First-principles data

Q: What does LDA give for Bi2HfMgO6 (space group R3)?
A: The heat of formation is -2.56 eV atom⁻¹.

Q: What does PBE give for O4TaV (space group I41md)?
A: The heat of formation is -2.62 eV atom⁻¹.

Q: What does PBEsol give for K2NbO6Ta (space group R3m)?
A: The heat of formation is -2.70 eV atom⁻¹.

Task: estimate the MACE-MPA-0 (machine-learned potential) result for lacunar spinel GaMo4Se8.
Answer: heat of formation -0.60 eV atom⁻¹

Task: estimate the LDA result for GePb3Sn (space group R3m).
Answer: heat of formation 0.19 eV atom⁻¹

Task: estimate the LDA result for Ni4Sb3S5 (space group R3) (remark: doubtful: it includes the strain energy of another functional's geometry).
Answer: heat of formation -0.42 eV atom⁻¹

Q: What does LDA give for NbO6PbSr2 (space group P4/mmm) (remark: doubtful: it includes the strain energy of another functional's geometry)?
A: The heat of formation is -2.58 eV atom⁻¹.

Task: estimate the SevenNet-l3i5 (machine-learned potential) result for MnCoB2 (space group Pmn21).
Answer: heat of formation -0.43 eV atom⁻¹